DFT results

Task: estimate the HSE06 on r²SCAN geometries result for an O atom (bonded to 2 In and 2 Zn; to 2 In and 1 Zn without the defect; 2.73 Å from the defect) at interstitial H (charge -1; as a hydroxyl; nearest metals Zn at 2.6 Å, Zn at 2.6 Å, In at 2.6 Å, In at 2.8 Å and In at 2.8 Å) in a-In–Ga–Zn–O with cation ratio In:Ga:Zn = 2:1:3 (remark: such values missed their lab check; a learned potential made the glass; it may ionize in a larger cell; metals trap two of the electrons, and in HSE06 such forms are almost never as stable as charge +1; includes a lasting rearrangement of the glass).
Answer: quadrupole coupling C_Q of ¹⁷O -2.93 MHz

Q: What does harmonic transition-state theory on RPBE//rev-vdW-DF2 give for Mo((CH3)3CN)2Cl2* -> Mo((CH3)3CN)Cl2* + (CH3)3CN* on Mo(110) with 11.4×10¹⁴ O cm⁻² preadsorbed (1.75 nm² cell) (remark: the layer rearranges into a higher form than its reference, and a lower one may exist; it may split as it lands; the layer has a lower arrangement that the search missed; may be too fast, as any rise to the separated fragments isn't counted; the reactant is unbound in this method, so this means little)?
A: The log10 of the forward rate constant in s⁻¹ (200 °C) is 5.1, the log10 of the forward rate constant in s⁻¹ (300 °C) is 6.5 and the log10 of the forward rate constant in s⁻¹ (400 °C) is 7.6.

Task: estimate the r2SCAN result for an O atom (neighbours Ga at 1.84 Å (which has 4 O), Zn at 1.88 Å (4 O), In at 2.23 Å (4 O); 3.18 Å from the defect) at an O vacancy holding one H (charge -1; as H on metal; the missing O was bonded to 2 In and 1 Ga; nearest metals In at 2.0 Å, In at 2.1 Å, Ga at 2.1 Å, Zn at 2.7 Å and Zn at 3.2 Å) in a-In–Ga–Zn–O with cation ratio In:Ga:Zn = 2:1:1 (remark: not checked against measurements; a learned potential made the glass; it may ionize in a larger cell; metals trap two of the electrons, and in HSE06 such forms are almost never as stable as charge +1; without the cell's charged background, about 0.2 eV higher per unit of positive charge; with the core hole its sign may differ).
Answer: initial-state O 1s binding-energy shift (relative to its element's mean in the defect-free film) 0.19 eV and initial-state O 1s binding-energy shift (relative to the same atom without the defect) -0.36 eV

Task: estimate the HSE06 (partly with r²SCAN force constants) + T-matrix and Boltzmann transport result for Cl on C's site in 4H-SiC (space group P63mc) (4H polytype, hexagonal (h) C site, charge -1, no free-carrier scattering, 1e20 defects/cm³, averaged over directions) (remark: the same calculation in r2SCAN missed its lab check on dopants that give free carriers; the defect's scattering is probably a little low; from a small supercell, whose images affect the defect strongly).
Answer: lattice thermal conductivity at 200 K 413 W/(m K), lattice thermal conductivity at 400 K 160 W/(m K) and lattice thermal conductivity at 600 K 106 W/(m K)

Task: estimate the optB88-vdW//rev-vdW-DF2 result for CH4 adsorbed on Ta-precovered (17.9 nm⁻²) Al-terminated Al3Ta(110) (1.4 nm² cell) (remark: the same calculation in rev-vdW-DF2 missed its lab check on clean surfaces).
Answer: adsorption energy (negative if bound) -0.31 eV

Q: What does harmonic transition-state theory on RPBE//rev-vdW-DF2 give for the elementary step CH3CH2OH* ⟶ CH3CH2O* + H* on an Ir(111) surface precovered with hexafluoroacetylacetonate at 1.9 nm⁻² (1.61 nm² cell, hfac: hexafluoroacetylacetonate)?
A: The log10 of the backward rate constant in s⁻¹ (300 °C, per site at unit coverages) is 11.0.

Q: What does HSE06 on r²SCAN geometries give for an O atom (bonded to 1 In and 3 Zn; 3.22 Å from the defect) at an O vacancy holding two H (charge +2; as one H on metal and a hydroxyl; the missing O was bonded to 1 In and 3 Zn; nearest metals Zn at 1.7 Å, In at 1.9 Å, Zn at 2.2 Å, Zn at 2.7 Å and In at 3.3 Å) in amorphous In-Zn oxide (In:Zn = 1:2) (remark: such values missed their lab check; a learned potential made the glass)?
A: The quadrupole coupling C_Q of ¹⁷O is 2.33 MHz.

Q: What does transition-state theory on HSE06-D3(BJ)//r²SCAN+rVV10 give for the reaction O-BH2* + H2O → O-BH(OH)* + H2 (co-reactant's ligand exchange; following O-H* + BH3 → O-BH2* + H2; the grafted B is bonded to one O of the surface) on α-cristobalite SiO2(101) with 4.9 single silanols per nm² (1.63 nm² cell) (remark: r2SCAN+rVV10 missed its lab check on barriers)?
A: The log10 of the rate of crossing the barrier in s⁻¹ (from the gas at 1 Torr, per free site, 100 °C) is 1.9, the log10 of the rate of crossing the barrier in s⁻¹ (from the gas at 1 Torr, per free site, 200 °C) is 1.5, the log10 of the rate of crossing the barrier in s⁻¹ (from the gas at 1 Torr, per free site, 300 °C) is 1.3, the log10 of the rate of crossing the barrier in s⁻¹ (from the gas at 1 Torr, per free site, 400 °C) is 1.1, the log10 of the rate constant of crossing the barrier in s⁻¹ (from the adsorbed state, 100 °C) is 2.8 and the log10 of the rate constant of crossing the barrier in s⁻¹ (from the adsorbed state, 200 °C) is 4.8.

Task: estimate the HSE06-D3(BJ)//r²SCAN+rVV10 result for the etch step *Ga + *NH2 + HCl(g) + H2O(g) → *Ga-Cl + H2O(g) + NH3(g) (HCl turning NH2 into NH3, with H2O as the proton's relay) on GaN(10-10), with one NH2 on each top Ga and one H on each top N (0.99 nm² cell).
Answer: theoretical gap of the thin slab with its surface states (before the step) 3.57 eV, highest occupied level of the slab (before the step, relative to vacuum) -5.73 eV, lowest unoccupied level of the slab (before the step, relative to vacuum) -2.15 eV, theoretical gap of the thin slab with its surface states (after the step, with any gaseous product gone) 3.58 eV, highest occupied level of the slab (after the step, with any gaseous product gone, relative to vacuum) -6.15 eV and lowest unoccupied level of the slab (after the step, with any gaseous product gone, relative to vacuum) -2.57 eV

Task: estimate the DD-PBE0 on HSE06 geometries result for Sc on Hf's site next to a vacancy of O in monoclinic HfO2 (space group P21/c) (charge 0, spin 1/2, on the O site with 3 Hf at a mean 2.08 Å, about C1 symmetry, nucleus: Sc with 6 O at 2.05 to 2.23 Å, part of the defect, 4.1 Å from the atom with the most spin).
Answer: net spin on the atom (in its Voronoi cell) 0.155 electrons

Task: estimate the PBE0-D3(BJ)/SMD//B3LYP-D4 result for aqueous Ga-N scission with F⁻ as the etching species (Ga(NH2)2(NH3)-NHGa(NH2)2(NH3) cluster for GaN) (3 further explicit waters, etchant at 1 mol/L, a path on which the metal first binds the new group) (remark: this method missed its lab check; the metal has fewer neighbors than in many solids, so may react far more easily than its film; the metal may hold too few waters; ωB97M-V's barriers on metals are below measured ones; forms with a further bridge, which can be much lower, were left out).
Answer: Gibbs energy barrier at 25 °C (largest rise from the reactants or any minimum reached first) 60.1 kJ/mol and log10 of the Eyring rate per bond in s⁻¹ (25 °C, 1 mol/L of etchant) 2.3

Task: estimate the r²SCAN with HSE06 band edges result for F_S in sphalerite (ZnS) (in the growth that favours it most, with chemical potentials relative to the elements of -3.9 eV for F and -1.97 eV for S) (remark: not checked against measurements).
Answer: formation energy with Fermi level at valence band top (charge +1) -0.66 eV, formation energy with Fermi level at valence band top (charge -1) 4.43 eV and formation energy with Fermi level in mid gap 1.03 eV